Crystal & Space group & Functional & off-diagonal share of κ_lat at 300 K with the r2SCAN meta-GGA [%] & Lattice thermal conductivity anisotropy ratio κ_max/κ_min at 300 K (BTE, r2SCAN) & Lowest principal lattice thermal conductivity at 300 K from the phonon Boltzmann equation with r2SCAN force constants [W/m·K] & r2SCAN average phonon linewidth-to-frequency ratio at 300 K [%] & Average lattice thermal conductivity at 300 K from the Boltzmann transport equation with r2SCAN [W/m·K] & observed \\
\hline
2H delafossite copper aluminum dioxide & - & Boltzmann equation in r²SCAN & 0.35 & 1.41 & 55.62 & 1.4 & 63.29 & CuAlO2 (delafossite, R-3m): thermal conductivity = 3.5 W/(m K) (298 K, bulk material) \\
Ruddlesden–Popper Ba3Sn2O7 & - & Boltzmann equation in r²SCAN & 5.46 & 1.87 & 3.34 & 2.3 & 5.28 & - \\
RbCuHfSe3 & P21/m & Boltzmann equation in r²SCAN & 8.21 & 3.94 & 0.58 & 3.1 & 1.41 & - \\
ScAsTe & Pnma & Boltzmann equation in r²SCAN & 3.61 & 1.70 & 3.39 & 1.1 & 4.50 & - \\
HgBeSe2 & I-42d & Boltzmann equation in r²SCAN & 8.50 & 1.09 & 1.39 & 3.2 & 1.47 & - \\
Cu2ZnIn2S5 & Cm & Boltzmann equation in r²SCAN & 1.65 & 1.12 & 7.78 & 2.1 & 8.17 & - \\
stannite CuZn2InSe4 & - & Boltzmann equation in r²SCAN & 1.75 & 1.00 & 8.23 & 1.8 & 8.24 & - \\
alpha-Ga2O3 & R-3c & Boltzmann equation in r²SCAN & 3.52 & 1.20 & 14.18 & 2.0 & 15.11 & Ga2O3 (β, C2/m): thermal conductivity = 21 W/(m K) \\
Ag2SnTe2Se & Cmc21 & Boltzmann equation in r²SCAN & 13.67 & 1.14 & 0.60 & 7.5 & 0.63 & - \\
Ag2CdGeTe2Se2 & C2 & Boltzmann equation in r²SCAN & 16.83 & 1.22 & 0.56 & 7.4 & 0.64 & - \\
Cs3AuGe4 & Pmmn & Boltzmann equation in r²SCAN & 18.57 & 2.06 & 0.28 & 6.0 & 0.41 & - \\